compound, system, functional, remark, result
low-density a-InGaZnO₄ (ρ = 5.24 g/cm³), "O atom (bonded to 1 In, 1 Ga and 1 Zn; 3.86 Å from the defect) at interstitial H (charge -1; as a hydroxyl; nearest metals Ga at 2.5 Å, In at 2.6 Å, In at 2.8 Å, In at 2.8 Å and In at 3.1 Å)", r2SCAN, "such values missed their lab check; a learned potential made the glass; metals trap two of the electrons, and in HSE06 such forms are almost never as stable as charge +1; the sign means little, as η is near 1", quadrupole coupling C_Q of ¹⁷O 4.92 MHz; field-gradient asymmetry η 0.98
OH-terminated amorphous SiO₂ (4.1 OH nm⁻²), "band of the bend of SiH bonded to two Cl and O (mixed with the skeletal bend at SiH bonded to two Cl and O; the higher in wavenumber of 2 such; one mode per cell) at the reacting site after the step O-H* + SiHCl3 → O-SiHCl2* + HCl, cell area 1.5 nm²", r2SCAN+rVV10, "such values missed their lab check in r2SCAN+rVV10; one small patch, and a learned potential made the glass; the product may have lower forms", harmonic wavenumber 848 cm-1